Computed values

PBEsol on HSE06+D3(BJ) geometries gives an O dangling bond (backed by two Al) (charge -1; 1.5 Å into the amorphous Al2O3 from the interface; nearest its centre are O at 0.0 Å, Al at 1.7 Å and Al at 1.7 Å) in a stack of a-Al<sub>2</sub>O<sub>3</sub> on monolayer WSe<sub>2</sub> (remark: atoms' shifts narrowly missed their lab check; one small model of the interface) an initial-state Se 3d binding energy shift due to the defect, for a single atom 3.4 Å from the defect centre of -0.45 eV, an initial-state Se 3d binding energy shift due to the defect, for a single atom 3.5 Å from the defect centre of -0.36 eV and an initial-state Al 2p binding energy shift due to the defect, for a single atom 3.6 Å from the defect centre of -0.32 eV.